[HSE06 hybrid DFT] HfNbGaC in P6̄m2 (remark: without LO-TO splitting): highest phonon wavenumber at q = 0 (without LO–TO splitting) = 638 cm⁻¹
[AM05] Pb2RuBiO6 in Fm-3m: magnetic moment per atom = 0.28 μB per atom
[HISS] MnNiSn in P6₃/mmc: magnetic moment per atom = 1.39 μB per atom
[r2SCAN meta-GGA] Hg₂Zn₅S₅Se₂ in R3m, +0.8% biaxial strain in the (0001) plane: volume per atom = 22.4 Å3/atom
[PBEsol+SOC] MnCo₂Pb in Fm3̄m, -0.75% uniaxial strain along [001]: magnetic moment per atom = 1.27 μB per atom
[DFT-LDA] C₂MgN₂Se₂ in P2₁/c: conduction-band effective mass = 1.11 m₀
[DFT-LDA] Zn₂GaAl in C2/m, +1.2% biaxial strain in the (001) plane (remark: doubtful: the k-mesh, or the interpolation on it, may be too coarse): electronic density of states near the Fermi level (within about 0.2 eV) = 0.305 states/eV per atom, average Fermi velocity = 13.63 10⁵ m/s
[r2SCAN meta-GGA] MgHg3SeTe3 in R3m: Voigt–Reuss–Hill shear modulus = 14.23 GPa, E_Hill = 38.29 GPa, elastic modulus C11 = 65.93 GPa, elastic modulus C12 = 32.75 GPa, elastic modulus C13 = 26.71 GPa, elastic modulus C33 = 67.42 GPa